First-principles data

At the HSE06 on r²SCAN geometries level, a Ga atom (bonded to 4 O; 3.80 Å from the defect) at an O vacancy (charge +2; the missing O was bonded to 1 In, 1 Ga and 1 Zn; nearest metals Zn at 2.0 Å, In at 2.3 Å, Ga at 2.9 Å, Zn at 3.2 Å and Ga at 3.3 Å) in underdense amorphous InGaZnO4 of density 4.75 g/cm³ (remark: such values missed their lab check; a learned potential made the glass) shows a ⁷¹Ga C_Q of -15.9 MHz.
At the HSE06 hybrid DFT level, iridium incorporated on the silicon sublattice in alpha-quartz silica (charge -3, spin 1, about C1 symmetry, nucleus: O with 1 Si at 1.69 Å and 1 Ir at 1.91 Å, part of the defect, 1.91 Å from the atom with the most spin) (remark: the ground state is unsure; the sign means little, as η is near 1) shows a ¹⁷O nuclear quadrupole coupling e²Qq/h of -6.63 MHz and an electric field gradient asymmetry parameter of 0.96.
According to r²SCAN+rVV10, a free-standing (001) slab of polar orthorhombic (Pca21) HfO2 with 3 cation layers (polar axis c, with 1 × (OH⁻ added on the positive face and H⁺ added on the negative face) per 26 Å² cell) (remark: not checked against measurements) has a mean bond length in cation plane 1 from the P+ surface of 2.077 Å, a mean bond length in cation plane 2 from the P+ surface of 2.130 Å and a mean bond length in cation plane 3 from the P+ surface of 2.096 Å.
According to r²SCAN+rVV10, the reaction SiH2* → SiH* + H* (decomposition of an adsorbed fragment; the group's H moves to a surface Si atom that is bonded to its site) bridging neighbouring atoms of two dimers in one row (Si and Si) on otherwise clean Si(001)-2×1 with an in-plane strain of −1.5% (2.29 nm² cell) has a zero-point energy correction to the activation energy of -0.09 eV.
According to harmonic transition-state theory on rev-vdW-DF2, the reaction Ru(cyclo[CCHCHCHCH])(Cp)* → Ru(Cp)* + cyclo[CCHCHCHCH]* on Ru(10-15) (remark: this method missed its lab check on barriers) has a log10 of the forward rate coefficient in s⁻¹ at 200 °C of 4.2, a log10 of the forward rate coefficient in s⁻¹ at 300 °C of 5.7, a log10 of the forward rate coefficient in s⁻¹ at 400 °C of 6.8 and a log10 of the backward rate constant in site⁻¹ s⁻¹ at 300 °C and unit coverages of -2.3.
According to rev-vdW-DF2, AlCpI adsorbed on Al/Ir-terminated IrAl(110) has a q_Bader(ads) of 0.28 e, a work function change upon adsorption at one adsorbate per 1.02 nm² of -0.35 eV and a largest harmonic frequency of the adsorbed species of 3070 cm^-1.
At the r2SCAN meta-GGA level, antimony incorporated on the aluminum sublattice in CsCl-type ruthenium aluminide (remark: not checked against measurements) shows a principal value of the isotropic elastic dipole tensor, P (positive = expansive) of 8.5 eV.
At the ωB97X-D3(BJ) level, gaseous Mn(OH)(CO)3⁻ (doublet, anion of: tricarbonyl(hydroxo)manganese) shows a Mn–O distance (center to ligand) of 1.863 Å, a smallest manganese–carbon internuclear separation (central atom to ligand) of 1.772 Å, a longest center-to-ligand Mn–C distance of 1.799 Å, a smallest angle subtended at manganese by two bonded carbon atoms of 88 °, a maximum C-Mn-C angle of 99 ° and a smallest C–Mn–O valence angle of 116 °.